{"compound": "KH₂N", "space_group": "P2₁2₁2", "system": "(100) slab, thickness t = 9.2 Å", "method": "hybrid DFT (HSE06)", "calculated band gap [eV]": 3.1}